Formula & Space group & Method & Result \\
\hline
Mg₃Ru₂CuSn₃ & P6̄2m, hexagonal & DFT-r2SCAN & Sn 5p electron count per atom (filled states) 3.2; occupied Sn 5p band centre relative to EF -3.44 eV \\
La₆CoAu₂ & P2₁/c, monoclinic & DFT-r2SCAN & Au 5d electron count per atom (filled states) 9.5; occupied Au 5d band centre relative to EF -5.02 eV \\
YMg₂CuAu₄ & R3̄m, rhombohedral & DFT-r2SCAN & Vzz(Y) -1.43 ×10²¹ V/m²; Y-site field-gradient asymmetry parameter 0.00; Vzz(Mg) 1.40 ×10²¹ V/m²; Mg-site field-gradient asymmetry parameter 0.00; Mg quadrupolar coupling constant CQ (absolute value) 6.72 MHz; highest-frequency Mg NQR line 2.02 MHz \\
Tl₂NiHfO₆ & R3, rhombohedral & r²SCAN+U & average net Bader charge per Tl atom 1.58 e; average net Bader charge per Ni atom 1.37 e; average net Bader charge per Hf atom 2.69 e; average net Bader charge per O atom -1.21 e \\
HfTiTe₃ & P2₁/m, monoclinic & r²SCAN+rVV10 & ΔHf -0.89 eV atom⁻¹ \\
LaY₃Ni₈ & R3m, rhombohedral & DFT-r2SCAN & 400–700 nm absorption cross section per volume of a sphere in water in the small-particle limit 14 μm²/μm³; 700–1350 nm absorption cross section per volume of a sphere in water in the small-particle limit 4.2 μm²/μm³ \\
Rb6AlAs3 & P21/m & r²SCAN+rVV10 & me* (DOS) 0.23 m_e; effective density of states for electrons at T = 300 K 2.8e+18 cm^-3; energy separation between the two lowest conduction bands 0.92 eV; mh 1.8 m_e; hole density-of-states effective mass 1.7 m_e; 300 K effective density of valence-band states NV 5.8e+19 cm^-3 \\
CuZnGe2O6 & C2/c & r²SCAN+U & calculated bandgap energy 2.20 eV \\
PtCu₆Zn₂ & C2/m, monoclinic & DFT-r2SCAN & ⟨V_Bader⟩(Pt) 18.4 Å^3; ⟨V_Bader⟩(Cu) 11.7 Å^3; ⟨V_Bader⟩(Zn) 11.2 Å^3 \\
Sr₂AuSn & P4/mmm, tetragonal & DFT-r2SCAN & ⟨V_Bader⟩(Sr) 20.2 Å^3; ⟨V_Bader⟩(Au) 36.5 Å^3; ⟨V_Bader⟩(Sn) 43.5 Å^3 \\
C₂H₃F₂NO & P2₁/c, monoclinic & r²SCAN+rVV10 & conduction-band effective mass 1.90 m_e \\
Pr₃Si₂ & P4/mbm, tetragonal & DFT-r2SCAN & color coordinate L* 73; a* (CIELAB colour) 2; yellowness (b*) 4; metric chroma C*ab 4 \\
Ti₂Te₃ & P1̄, triclinic & r²SCAN+rVV10 & average net Bader charge per Ti atom 1.40 e; average net Bader charge per Te atom -0.93 e \\
Ta₂PdS₆ & C2/m, monoclinic & r²SCAN+rVV10 & average net Bader charge per Pd atom 0.30 e; average net Bader charge per Ta atom 2.11 e; average net Bader charge per S atom -0.76 e \\
YPdGa & P6̄m2, hexagonal & DFT-r2SCAN & 400–700 nm absorption cross section per volume of a sphere in water in the small-particle limit 33 μm²/μm³; 700–1350 nm absorption cross section per volume of a sphere in water in the small-particle limit 4.6 μm²/μm³ \\
Ag₅CuF₆ & P1̄, triclinic & DFT-r2SCAN & minimum copper–fluorine bond distance d_min 1.91 angstrom; minimum silver–fluorine bond distance d_min 2.30 angstrom \\
Ca2PuO4 & Pbam & r²SCAN+U & Vzz(Ca) -1.90 ×10²¹ V/m²; Ca-site field-gradient asymmetry parameter 0.85; Ca quadrupolar coupling constant CQ (absolute value) 1.87 MHz; highest-frequency Ca NQR line 0.370 MHz \\
SrScAu₂ & P4/mmm, tetragonal & DFT-r2SCAN & ε″ (interband, 3 eV) 10; ε″ (interband, 5 eV) 4.7 \\
Cu₃S₂Cl₂ & P2/m, monoclinic & DFT-r2SCAN & Cu-3d N(EF) per eV per Cu atom 0.40; S-3p N(EF) per eV per S atom 0.37; Cl-3p N(EF) per eV per Cl atom 0.14 \\
Tl₆CdF₈ & R3̄, rhombohedral & DFT-r2SCAN & r²SCAN energy gap without spin-orbit interaction 3.62 eV \\
CrU₂Se₆ & P2₁/c, monoclinic & DFT-r2SCAN & Cr magnetic moment 2.76 Bohr magnetons; U magnetic moment 1.85 Bohr magnetons \\
LaMgAl & Imma & DFT-r2SCAN & ΔHf -0.35 eV atom⁻¹ \\
LuAg₆O₈Cl & Fm3̄m, cubic & DFT-r2SCAN & optical reflectivity R at 450 nm 28 %; optical reflectivity R at 550 nm 30 %; optical reflectivity R at 633 nm 29 %; optical reflectivity R at 650 nm 29 % \\
VGe₂ (vanadium digermanide) & P6₂22, hexagonal & DFT-r2SCAN & density of states at the Fermi level 0.38 per eV per atom \\